DFT results

| formula | space group | theory | lattice constant a [Å] | density [g/cm^3] | mean nearest-neighbour distance [Å] | minimum distance between any two atoms [Å] | expt. |
|---|---|---|---|---|---|---|---|
| Cu | Fm-3m | DFT (PBEsol) | 3.559 | 9.363 | 2.517 | 2.517 | a = 3.61 Å (cubic), density = 8960 kg/m³ (at STP) |